First-principles data

ferroelectric orthorhombic HfO2, point defect Mo_Hf by DD-RSH-CAM (remark: further charges may be stable) -> zero-phonon transition energy for hole capture by the q = -1 defect 4.21 eV, Franck-Condon shift d_FC for capture of a hole by a center of charge -1 1.32 eV, average phonon energy ⟨ħω⟩ for hole trapping at a defect of charge -1 64 meV, Huang–Rhys factor S (lower bound, hole capture, q = -1) 20.7, crossing-point barrier for nonradiative multiphonon hole capture by the center in charge state -1 1.58 eV, emission peak energy for radiative hole capture in charge state -1 2.89 eV
SrRuF6(01-1) slab (No. 2), outermost layer F, subsurface F, F and SrRu, from the bulk band edges by HSE06 hybrid DFT -> ionisation energy 8.39 eV
MnCo3Ga2(10-10) slab (No. 164), outermost layer MnCo2Ga, subsurface Co2Ga2 by r2SCAN meta-GGA -> change in distance of the outermost Mn atoms from the slab midplane on relaxation 0.08 Å, change in distance of the outermost Co atoms from the slab midplane on relaxation -0.14 Å, change in distance of the outermost Ga atoms from the slab midplane on relaxation 0.04 Å
orthorhombic Ba2SiO4, point defect H_i, Δμ at the growth limit of lowest defect ΔH_f by r²SCAN with HSE06 band edges -> defect formation energy with E_F halfway between the VBM and CBM 1.24 eV
NaGdS2 (No. 166) by r2SCAN meta-GGA -> d_NN(Gd–S) 2.78 Å, d_NN(Na–S) 2.93 Å
Mg3P2 (No. 206), point defect H_i, Δμ at the growth limit of lowest defect ΔH_f by r²SCAN with HSE06 band edges -> formation energy in the +1 charge state with the Fermi level at the valence band maximum 0.08 eV, formation energy in the -1 charge state with the Fermi level at the valence band maximum 2.96 eV
CsYP2O7(001) slab (No. 14), outermost layer O, subsurface O and Cs, from the bulk band edges by r2SCAN meta-GGA -> CBM depth below vacuum 1.43 eV
La6Ti3O5Se9(100) slab (No. 12), outermost layer LaSe2, subsurface La by r2SCAN meta-GGA -> WF 2.16 eV